Simulation summary

Crystal, Symmetry, Case, measured, Theory, Result
NaSb(001) surface, P2_1/c, 16.4 Å thin film, bulk NaSb (P21/c): band gap = 0.82 eV, HSE06@PBE, calculated electronic band gap 1.20 eV
ScPtBi, F-43m, -, -, GGA-PBEsol, unit-cell parameter a 6.447 Å; theoretical density 11.13 g/cm^3; mean nearest-neighbour distance 2.792 Å; mean nearest-neighbour (NN) distance of scandium for a coordination number of 4 2.792 Å